DFT results

Sc2MoO6 (P42/mnm) was studied in HSE06 hybrid DFT, where its BTE-calculated a-axis lattice thermal conductivity κ_L at T = 300 K at the HSE06 level equals 5.05 W/mK, its κ_L along b at 300 K (BTE, HSE06) equals 5.05 W/mK, its κ_L,c (300 K, BTE, HSE06) equals 5.09 W/mK, its Λ_50 at 300 K (phonon BTE, HSE06) equals 7.9 nm, its mean lattice contribution to the thermal conductivity at 300 K with all elements monoisotopic (Boltzmann equation, HSE06) equals 5.11 W/mK and its 4ph share of the total scattering rate of heat-carrying phonons at 300 K (HSE06 phonon BTE) equals 15.2 %.
Within r2SCAN+rVV10, Mg3CdTe4 (P-43m) is found to have a phononic thermal conductivity κ_ph parallel to the crystallographic a axis at 300 K from the BTE at the r2SCAN level of 6.62 W/mK, a κ_L along b at 300 K (r2SCAN, phonon BTE) of 6.62 W/mK, a c-axis lattice thermal conductivity at 300 K from the Boltzmann transport equation with r2SCAN of 6.62 W/mK, a κ-weighted median phonon MFP (r2SCAN, BTE, 300 K) of 122.5 nm, an isotopically pure average lattice thermal conductivity at 300 K (r2SCAN, BTE) of 6.79 W/mK and a four-phonon scattering rate of heat-carrying phonons normalized to their total rate at 300 K (Boltzmann equation, r2SCAN functional) of 19.4 %.
Within r2SCAN+DMFT at 600 K with a fixed double counting, paramagnetic, with an assumed rate for phonons, TaMn3Ni12 (Im-3m) (double counting: fixed, bands: r2scan, kelvin: 600) (remark: sensitive to the assumed scattering) is found to have a DFT+DMFT thermopower S(600 K) of 28.7 uV/K.
Within HSE06 hybrid DFT, HgCd5O6 (C2/m) is found to have a calculated band-gap energy of 0.27 eV.
Within HSE06 hybrid DFT, InAsSe (Pnma) is found to have a heat of formation of -0.39 eV atom⁻¹.
Sc2GeAs (P4/mmm) was studied in r2SCAN meta-GGA, where its magnetic moment equals 0.00 μ_B/atom.
Within r2SCAN+rVV10, Rb2AlF5(101) (P4/mmm) is found to have a surface energy σ of 0.45 J/m².
Sc3SeS2 (P63/mmc) (spin-orbit: if heavy) was studied in r2SCAN meta-GGA, where its logarithmic average phonon frequency ω_log in r2SCAN, including any spin-orbit correction equals 19.0 meV, its r2SCAN London penetration depth λ_L in the clean limit, including any SOC correction equals 66 nm, its ξ_0 (clean limit, r2SCAN + any SOC correction) equals 93 nm, its r2SCAN Fermi-surface spread of the superconducting gap Δ_k, including any spin-orbit correction equals 40 % and its product λ⟨ω²⟩ of EPC constant and mean square phonon frequency equals 295 meV².
Within a photodiode's simulation (drift-diffusion, with HSE06's gap and AMSET on r2SCAN's bands), CaSnN2 (Pna21) is found to have a photodiode 3 dB bandwidth of 8.45 GHz, a bandwidth × quantum efficiency of 8.45 GHz, a J_sat of 541.5 A/cm² and a photodiode quantum efficiency (QE) at 248 nm of 100 %.
Cu2ZnSiTe4 (I-4) was studied in r2SCAN meta-GGA, where its bulk elastic modulus equals 56 GPa.
PtTeBr2(110) (P-1) was studied in r2SCAN+rVV10, where its surface energy σ equals 0.27 J/m².
Within r2SCAN meta-GGA, ZnInAsSe (Pmn21) (temperature: 300) is found to have a c-axis lattice thermal conductivity at 300 K from the Boltzmann transport equation with r2SCAN of 9.29 W/mK.